## SrPtWO6 (space group P312), constrained to the BaPtWO6 lattice
DFT (PBEsol) results
remark: without LO-TO splitting
ω_max(Γ): 722 cm-1